compound, symmetry, case, theory, calculated gap between the highest occupied and lowest unoccupied levels [eV]
trigonal ordered W0.5Mo0.5S1.5Se0.5, P-3m1, "arsenic substituting for selenium, on 1 of 6 sublattice sites", HSE06+D3(BJ), 0.000